Computed values

We ran r2SCAN meta-GGA on a (201)-oriented surface of V6IrSi (vanadium iridium silicide) in Pm-3 and found that its work function Φ is 4.51 eV.
We ran r2SCAN meta-GGA on Na5AuO3 in C2/m and found that its total magnetic moment per atom is 0.00 μB/atom.
When Pb3V2O8 in R-3m is calculated with r2SCAN meta-GGA, the total magnetic moment per atom is 0.00 μB/atom.
When CsIn5S8 in C2/m is calculated with HSE06 hybrid DFT, the calculated bandgap is 2.36 eV.